compound & system & theory & remark & result \\
\hline
bare Al(111) & ordered monolayer of the sulfonic acid C12H26O3S (R-SO3H → RSO3* + ½ H2, R = dodecyl) & optB88-vdW on rev-vdW-DF2 geometries & this kind of calculation missed its lab check & molecular areal density of lowest energy per molecule (candidates 3.63, 4.15 and 4.84) 3.63 molecules/nm² \\
bare Rh(111) & ordered monolayer of the thiol C11H24OS (R-SH → RS* + ½ H2, R = 11-hydroxyundecyl) & rev-vdW-DF2 & this kind of calculation missed its lab check & molecular areal density of lowest energy per molecule (candidates 4.02, 4.6 and 5.36) 4.02 molecules/nm² \\
bare rutile SnO2(110) & ordered monolayer of the sulfonic acid C8H18O3S (R-SO3H → RSO3* + H*, R = octyl, H* on a surface anion) & r2SCAN+rVV10 on rev-vdW-DF2 geometries & this kind of calculation missed its lab check; sensitive to the slab's thickness; at one density or more, not every molecule is bonded to the surface & molecular areal density of lowest energy per molecule (candidates 2.33, 3.11 and 4.66) 2.33 molecules/nm² \\
bare RuO2(110) & ordered monolayer of the sulfonic acid C8H18O3S (R-SO3H → RSO3* + H*, R = octyl, H* on a surface anion) & rev-vdW-DF2 & this kind of calculation missed its lab check; r2SCAN+rVV10's magnetism here may be an artefact; at one density or more, not every molecule is bonded to the surface; at one density or more, protons moved, so the layer isn't quite the equation's product; at one density or more, without spin, though the layer may be magnetic & molecular areal density of lowest energy per molecule (candidates 2.55, 3.4 and 5.1) 2.55 molecules/nm² \\
clean wurtzite ZnO(10-10) slab & ordered monolayer of the carboxylic acid C9H18O2 (R-COOH → RCOO* + H*, R = octyl, H* on a surface anion) & rev-vdW-DF2 & this kind of calculation missed its lab check & molecular areal density of lowest energy per molecule (candidates 2.98, 3.98 and 4.47) 2.98 molecules/nm² \\
bare Re(0001) substrate & ordered monolayer of the thiol C12H26S (R-SH → RS* + ½ H2, R = dodecyl) & rev-vdW-DF2 & this kind of calculation missed its lab check & molecular areal density of lowest energy per molecule (candidates 3.81, 4.36 and 5.08) 3.81 molecules/nm² \\
HfO$_{2}$(001) (monoclinic, clean surface) & ordered monolayer of the phosphonic acid C7H9O3P (R-PO(OH)2 → RPO3H* + H*, R = benzyl, H* on a surface anion) & BEEF-vdW on rev-vdW-DF2 geometries & this kind of calculation missed its lab check; at one density or more, includes a rearrangement of the surface; at one density or more, protons moved, so the layer isn't quite the equation's product & coverage Γ with the lowest energy per adsorbed molecule (2.53 or 3.79) 2.53 molecules/nm² \\
bare Au(111) substrate & ordered monolayer of the carboxylic acid C12H25NO2 (R-COOH → RCOO* + ½ H2, R = 11-aminoundecyl) & r2SCAN+rVV10 on rev-vdW-DF2 geometries & this kind of calculation missed its lab check; without the herringbone reconstruction & molecular areal density of lowest energy per molecule (candidates 3.92, 4.58 and 5.49) 5.49 molecules/nm² \\